{"compound": "gaseous NbCl4(NHtBu)", "system": "name: (tert-butylamido)tetrachloroniobium", "method": "binary-encounter-Bethe (BEB) theory on G0W0 levels//ωB97X-D3(BJ)", "remark": "not checked against measurements", "total electron-impact ionization cross section at 12 eV [Å²]": 0.743, "total electron-impact ionization cross section at 15 eV [Å²]": 4.50, "total electron-impact ionization cross section at 20 eV [Å²]": 12.2, "total electron-impact ionization cross section at 30 eV [Å²]": 22.6, "total electron-impact ionization cross section at 50 eV [Å²]": 30.7, "total electron-impact ionization cross section at 70 eV [Å²]": 32.2}
{"compound": "gaseous NHCl", "system": "name: chlorohydridonitrogen", "method": "binary-encounter-Bethe (BEB) theory on Hartree-Fock orbitals with an ωB97M-V threshold", "remark": "not checked against measurements", "total electron-impact ionization cross section at 12 eV [Å²]": 0.151, "total electron-impact ionization cross section at 15 eV [Å²]": 0.670, "total electron-impact ionization cross section at 20 eV [Å²]": 1.78}
{"compound": "gaseous SiOF(OH)", "system": "name: fluoro(hydroxo)oxosilicon", "method": "binary-encounter-Bethe (BEB) theory on G0W0 levels//ωB97X-D3(BJ)", "remark": "not checked against measurements", "total electron-impact ionization cross section at 12 eV [Å²]": 0.0139, "total electron-impact ionization cross section at 15 eV [Å²]": 0.462, "total electron-impact ionization cross section at 20 eV [Å²]": 1.66, "total electron-impact ionization cross section at 30 eV [Å²]": 3.84, "total electron-impact ionization cross section at 50 eV [Å²]": 6.06, "total electron-impact ionization cross section at 70 eV [Å²]": 6.86}
{"compound": "gaseous CuF(OH)", "system": "name: fluoro(hydroxo)copper", "method": "binary-encounter-Bethe (BEB) theory on G0W0 levels//ωB97X-D3(BJ)", "remark": "not checked against measurements", "total electron-impact ionization cross section at 12 eV [Å²]": 0.00130, "total electron-impact ionization cross section at 15 eV [Å²]": 0.361, "total electron-impact ionization cross section at 20 eV [Å²]": 1.46, "total electron-impact ionization cross section at 30 eV [Å²]": 3.20, "total electron-impact ionization cross section at 50 eV [Å²]": 5.09, "total electron-impact ionization cross section at 70 eV [Å²]": 5.91}
{"compound": "gaseous SiCl3Br", "system": "name: bromotrichlorosilane", "method": "binary-encounter-Bethe (BEB) theory on G0W0 levels//ωB97X-D3(BJ)", "remark": "not checked against measurements", "total electron-impact ionization cross section at 12 eV [Å²]": 0.124, "total electron-impact ionization cross section at 15 eV [Å²]": 2.02, "total electron-impact ionization cross section at 20 eV [Å²]": 6.22, "total electron-impact ionization cross section at 30 eV [Å²]": 11.7, "total electron-impact ionization cross section at 50 eV [Å²]": 15.9, "total electron-impact ionization cross section at 70 eV [Å²]": 16.5}
{"compound": "gaseous ScCl3(NMe3)", "system": "name: trichloro(trimethylamine)scandium", "method": "binary-encounter-Bethe (BEB) theory on Hartree-Fock orbitals with an ωB97M-V threshold", "remark": "not checked against measurements", "total electron-impact ionization cross section at 12 eV [Å²]": 0.153, "total electron-impact ionization cross section at 15 eV [Å²]": 2.41, "total electron-impact ionization cross section at 20 eV [Å²]": 7.35, "total electron-impact ionization cross section at 30 eV [Å²]": 14.5, "total electron-impact ionization cross section at 50 eV [Å²]": 20.5, "total electron-impact ionization cross section at 70 eV [Å²]": 21.8}
{"compound": "gaseous c-C5HF7", "system": "name: 1,3,3,4,4,5,5-heptafluorocyclopentene", "method": "binary-encounter-Bethe (BEB) theory on G0W0 levels//ωB97X-D3(BJ)", "remark": "not checked against measurements", "total electron-impact ionization cross section at 12 eV [Å²]": 0.00862, "total electron-impact ionization cross section at 15 eV [Å²]": 0.342, "total electron-impact ionization cross section at 20 eV [Å²]": 2.06, "total electron-impact ionization cross section at 30 eV [Å²]": 6.80, "total electron-impact ionization cross section at 50 eV [Å²]": 12.3, "total electron-impact ionization cross section at 70 eV [Å²]": 14.7}
{"compound": "gaseous AlH2(OSiH3)", "system": "name: dihydrido(siloxo)aluminium", "method": "binary-encounter-Bethe (BEB) theory on G0W0 levels//ωB97X-D3(BJ)", "remark": "not checked against measurements", "total electron-impact ionization cross section at 12 eV [Å²]": 0.119, "total electron-impact ionization cross section at 15 eV [Å²]": 1.28, "total electron-impact ionization cross section at 20 eV [Å²]": 3.70, "total electron-impact ionization cross section at 30 eV [Å²]": 6.89, "total electron-impact ionization cross section at 50 eV [Å²]": 9.15, "total electron-impact ionization cross section at 70 eV [Å²]": 9.47}
{"compound": "gaseous GaCl3(C2H4)", "system": "name: trichloro(ethylene)gallium", "method": "binary-encounter-Bethe (BEB) theory on G0W0 levels//ωB97X-D3(BJ)", "remark": "not checked against measurements", "total electron-impact ionization cross section at 12 eV [Å²]": 0.183, "total electron-impact ionization cross section at 15 eV [Å²]": 2.42, "total electron-impact ionization cross section at 20 eV [Å²]": 6.65, "total electron-impact ionization cross section at 30 eV [Å²]": 12.4, "total electron-impact ionization cross section at 50 eV [Å²]": 17.0, "total electron-impact ionization cross section at 70 eV [Å²]": 17.9}
{"compound": "gaseous AlH3(OMe2)", "system": "name: (dimethyl ether)trihydridoaluminium", "method": "binary-encounter-Bethe (BEB) theory on G0W0 levels//ωB97X-D3(BJ)", "remark": "not checked against measurements", "total electron-impact ionization cross section at 12 eV [Å²]": 0.650, "total electron-impact ionization cross section at 15 eV [Å²]": 2.03, "total electron-impact ionization cross section at 20 eV [Å²]": 4.76, "total electron-impact ionization cross section at 30 eV [Å²]": 8.63, "total electron-impact ionization cross section at 50 eV [Å²]": 11.5, "total electron-impact ionization cross section at 70 eV [Å²]": 12.0}